Calculated properties

* Ti9W11N20 in No. 6: r2SCAN meta-GGA magnetic moment 0.00 Bohr magnetons per atom
* CsNb2O4 in No. 59: r2SCAN meta-GGA density ρ 5.62 g cm⁻³, decomposition energy (negative if stable) 16 meV/atom, cohesive energy of the solid 6.13 eV atom⁻¹, electronic DOS g(EF) 0.20 per eV per atom